Task: estimate the DFT-PBEsol result for GeSiCSn in R3m, rhombohedral.
Answer: DOS within ~0.2 eV of EF 0.050 states/eV per atom